Calculated properties

Q: What does r²SCAN give for an O atom (neighbours Ga at 1.93 Å (which has 4 O), Ga at 1.96 Å (4 O), Ga at 1.97 Å (4 O), Ga at 2.13 Å (5 O); 2.21 Å from the defect) at an O vacancy (charge +2; the missing O was bonded to 2 Ga and 1 Zn; nearest metals Ga at 1.8 Å, Zn at 2.0 Å, Ga at 2.1 Å, Ga at 3.3 Å and Ga at 3.7 Å) in a-InGaZnO$_4$ (low density, 5.53 g/cc) (remark: such values missed their lab check; a learned potential made the glass)?
A: The quadrupole coupling C_Q of ¹⁷O is -1.77 MHz and the field-gradient asymmetry η is 0.80.

Q: What does HSE06 give for the B interstitial in low quartz (O$_2$Si) (in its lowest form at each charge) (remark: not checked against measurements)?
A: The lowest principal value of the elastic dipole (positive if it expands the crystal) (charge -1, Fermi level at the valence band top) is -2.7 eV, the middle principal value of the elastic dipole (positive if it expands the crystal) (charge -1, Fermi level at the valence band top) is 5.6 eV and the highest principal value of the elastic dipole (positive if it expands the crystal) (charge -1, Fermi level at the valence band top) is 13.1 eV.

Q: What does HSE06 give for an Au-for-Ti substitution in anatase (O$_2$Ti) (remark: this charge state isn't settled)?
A: The distance from the Au atom to its nearest neighbour, O (charge +3) is 1.95 Å, the displacement of the Au atom from the lattice site (charge +3) is 0.14 Å, the distance from the Au atom to its nearest neighbour, O (charge +1) is 1.96 Å, the displacement of the Au atom from the lattice site (charge +1) is 0.00 Å, the distance from the Au atom to its nearest neighbour, O (charge -1) is 1.93 Å and the displacement of the Au atom from the lattice site (charge -1) is 0.75 Å.

Q: What does r²SCAN give for B trapped at a vacancy of C in Ti2AlC (P63/mmc) (B next to 6 Ti)?
A: The shortest B-Ti distance is 2.15 Å and the distance of B from the nearest ideal C site (a vacated one) is 0.00 Å.